Pb5SSe4 (space group I4/m)
functional: DFT (LDA)
remark: doubtful: the gap is so narrow that the bands may be inverted
electron effective mass: 0.11 mₑ

C$_9$H$_5$N (space group P$\bar{1}$, No. 2), biaxially strained by +1.5% in the (010) plane
functional: HSE06+D3(BJ)
remark: doubtful: the cell may not be fully relaxed
electron effective mass: 2.19 mₑ

LaSH (space group P$\bar{6}$m2, No. 187)
functional: LDA (VWN)
electron effective mass: 0.37 mₑ

LiSn2Cl5 (space group P1), +1% biaxial strain in the (001) plane
functional: DFT (PBEsol)
remark: doubtful
electron effective mass: 0.69 mₑ

caesium manganese bromide (space group Pm$\bar{3}$m, No. 221), fixed CsMnCl$_3$ cell
functional: DFT (r2SCAN)
electron effective mass: 0.77 mₑ

LiLaTe2 (space group R-3m)
functional: DFT (PBEsol)
electron effective mass: 0.38 mₑ

C$_7$H$_6$ClNO$_2$ (space group P$\bar{1}$, No. 2), at 4.5 GPa
functional: HSE06+D3
electron effective mass: 3.75 mₑ

ordered Zr$_2$FePtSb$_{0.5}$As$_{1.5}$ (space group C2, No. 5), biaxially strained by -4.5% in the (100) plane
functional: DFT (r2SCAN)
remark: doubtful
electron effective mass: 0.65 mₑ

strontium nitride hydride (space group Fd$\bar{3}$m, No. 227), fixed Sr$_2$NF cell
functional: vdW-DF-cx
electron effective mass: 0.62 mₑ

CdZn$_5$Se$_2$Te$_4$ (space group P3m1, No. 156), fixed MgZn$_5$Se$_2$Te$_4$ cell
functional: DFT (r2SCAN)
electron effective mass: 0.12 mₑ

SbH4Br (space group P4/nmm)
functional: rev-vdW-DF2
electron effective mass: 0.46 mₑ

RbKBa2Sb2 (space group P-6m2)
functional: DFT (PBEsol)
remark: doubtful: the gap is so narrow that the bands may be inverted
electron effective mass: 0.26 mₑ

Pb$_3$Cd$_2$S$_3$Te$_2$ (space group R3m, No. 160)
functional: mBEEF
electron effective mass: 0.21 mₑ

BaSiV2O8 (space group P-3m1)
functional: TASK
electron effective mass: 3.06 mₑ

Y$_6$WS$_{12}$ (space group R$\bar{3}$, No. 148), biaxially strained by -0.8% in the (0001) plane
functional: DFT (r2SCAN)
electron effective mass: 0.86 mₑ

SrAl$_2$SnO$_6$ (space group R32, No. 155)
functional: DFT (LDA)
electron effective mass: 0.28 mₑ

ordered In$_{0.25}$Al$_{0.75}$P (space group Amm2, No. 38)
functional: DFT (PBEsol)
electron effective mass: 0.33 mₑ

C$_{18}$H$_{18}$Br$_2$N$_2$O$_2$ (space group P$\bar{1}$, No. 2)
functional: DFT (LDA)
remark: doubtful
electron effective mass: 2.56 mₑ

ordered Ba$_{0.5}$Sr$_{0.5}$AgO$_4$ (space group P1, No. 1), fixed BaSrCu$_2$O$_8$ cell
functional: DFT (PBEsol)
remark: doubtful
electron effective mass: 2.28 mₑ

cubic SrSnO3 (space group Pm-3m), -1.5% biaxial strain in the (111) plane
functional: DFT (PBEsol)
electron effective mass: 0.21 mₑ

ordered LiIn$_{0.5}$Ga$_{0.5}$SeTe (space group C2, No. 5)
functional: TASK
remark: doubtful
electron effective mass: 0.40 mₑ

K$_2$PbF$_2$I$_4$ (space group I4/mmm, No. 139)
functional: DFT (r2SCAN)
electron effective mass: 0.35 mₑ

C$_{13}$H$_{12}$Cl$_2$N$_2$OZn (space group P$\bar{1}$, No. 2), at 2 GPa
functional: r2SCAN+rVV10
electron effective mass: 4.78 mₑ

Na$_3$TaSe$_4$ (space group I$\bar{4}$2m, No. 121)
functional: DFT (PBEsol)
electron effective mass: 0.96 mₑ

wurtzite-kesterite Ag$_2$ZnSiS$_4$, uniaxial strain ∥ [001]: +0.5%
functional: DFT (r2SCAN)
electron effective mass: 0.22 mₑ

Sr2ZrPbO6 (space group Pmna)
functional: DFT (r2SCAN)
electron effective mass: 0.41 mₑ

CsCrSb2S7 (space group C2)
functional: OFR2
electron effective mass: 0.41 mₑ

CCl3F3Sn (space group C2/m)
functional: HSE06+D3(BJ)
remark: doubtful
electron effective mass: 2.32 mₑ

TlGaF$_6$ (space group R$\bar{3}$, No. 148)
functional: DFT (LDA)
electron effective mass: 0.53 mₑ

ordered BeSiP$_{1.5}$As$_{0.5}$ (space group P1, No. 1), P1-ordered, unlike-pair fraction 58%
functional: DFT (r2SCAN)
electron effective mass: 0.30 mₑ

ordered Mg$_{0.8}$Zn$_{0.2}$S (space group R3m, No. 160)
functional: DFT (r2SCAN)
electron effective mass: 0.27 mₑ

Ba3ZnP2O (space group P4/mmm), at 1.5 GPa
functional: hybrid DFT (HSE06)
electron effective mass: 0.45 mₑ